r2SCAN run on BaCaZn2Sn2 (Imm2) finished: lattice constant a = 4.626 Å, lattice constant b = 18.65 Å, lattice constant c = 7.992 Å, density = 5.255 g/cm³, mean distance to the nearest neighbour = 2.928 Å, shortest distance from Ba to its first shell of neighbours = 3.529 Å
HSE06+D3(BJ) run on Hf4Se7Te (P3m1), -1.5% biaxial strain in the (0001) plane finished: theoretical band gap = 0.0 eV
OFR2 run on HfZr₂Pt₂NiAl₃ (Ima2, no. 46) finished: density of states within about 0.4 eV of the Fermi level = 0.421 states/eV per atom
PET-OMAD-S (machine-learned potential) run on Ta₂W₉Mo (P-3m1, no. 164), +0.8% biaxial strain in the (11-20) plane finished: energy relative to the unstrained cell = 2.647 meV/atom, mean in-plane stress, positive in tension = 3.256 GPa
HSE06 run on Sc2Sb2STe5, sheet (remark: doubtful) finished: ionization potential = 5.3 eV
vdW-DF-C09 run on ZnIrBr₆ (R-3, no. 148) (remark: doubtful: it includes the strain energy of another functional's geometry) finished: energy of formation = -0.7 eV per atom
SevenNet-0 (machine-learned potential) run on Nb₆AlGa (P-4m2, no. 115) finished: bulk modulus = 164 GPa
PBEsol run on Mg₂SnS₄ (I-42m, no. 121) finished: energy of formation = -0.9 eV per atom
r2SCAN+D3(BJ) run on C₁₀H₄Bi₂S₂ (P2₁/c, no. 14), +1% biaxial strain in the (001) plane finished: longest distance from S to its first shell of neighbours = 1.743 Å, strain normal to the (001) plane = -0.420 %
DD-RSH-CAM run on NaYAg₂Cl₆ (R3, no. 146), at 6 GPa finished: theoretical band gap = 6.1 eV
MACE-MPA-0 (machine-learned potential) run on NiAgPd₂Al₂ (P3m1, no. 156) (remark: without LO-TO splitting) finished: top optical phonon = 280 cm⁻¹
EAM (force field) run on Fe2Pt3Ni2 (R3m) finished: bulk modulus = 186 GPa
mBEEF run on SbGaO3 (Pm-3m) (remark: doubtful) finished: hole mass (harmonic mean over directions) = 1.523 m_e
MACE-MPA-0 (machine-learned potential) run on CrNi₃ (P6₃/mmc, no. 194) (remark: not the ground state) finished: shear modulus (Hill average) = 100.3 GPa, Young's modulus (Hill average) = 256.5 GPa, elastic constant C11 = 354.1 GPa, elastic constant C12 = 136.3 GPa, elastic constant C13 = 99.85 GPa, elastic constant C33 = 358.1 GPa
LDA run on MgVRh4Ga2 (P4/mmm) finished: volume = 13 Å³ per atom
r2SCAN run on Ba₂Zr₂N₅ (P4/mmm, no. 123) finished: density = 5.505 g/cm³, mean distance to the nearest neighbour = 2.290 Å, lattice constant a = 4.185 Å, lattice constant c = 9.080 Å, mean distance from the N site to its 2 nearest neighbours = 2.138 Å